At the DFT (r2SCAN) level, a Zn atom (bonded to 4 O; 3.86 Å from the defect) at an O vacancy (charge +2; the missing O was bonded to 3 In and 1 Ga; nearest metals In at 2.4 Å, In at 2.6 Å, Ga at 2.7 Å, In at 3.0 Å and Zn at 3.6 Å) in a-InGaZnO4 at a low density of 4.75 g/cm³ (remark: not checked against measurements; a learned potential made the glass; the structure isn't a minimum in HSE06; includes a lasting rearrangement of the glass; without the cell's charged background, about 0.2 eV higher per unit of positive charge; with the core hole its sign may differ) shows an initial-state Zn 1s core-level binding energy shift relative to the Zn average in the defect-free film of 0.09 eV and an initial-state Zn 1s core-level shift (CLS) from the same atom's binding energy in the pristine structure of 0.06 eV.